Simulation summary

According to r2SCAN, NbScN2 (P63/mmc, #194) has a net magnetic moment μ of 0.00 μB/atom.
At the r2SCAN+U level, the Mn3Cd2O8 (31-1) surface (C2/m, #12) shows a γ_surf of 1.04 J/m2.
According to a thermal average over PBEsol's bands (fitted to HSE06's), CdBaS2 (Pnma, #62) has an n-type conductivity effective mass from HSE06 bands of 0.334 m_0.
At the a photodiode's simulation (drift-diffusion, with HSE06's gap and AMSET on r2SCAN's bands) level, SnGeS3 (P21/c, #14) shows a photodiode 3 dB bandwidth of 0.96 GHz, an efficiency-bandwidth product of 0.96 GHz, a photodiode saturation current density of 150.3 A/cm² and a quantum efficiency η at λ = 355 nm of 100 %.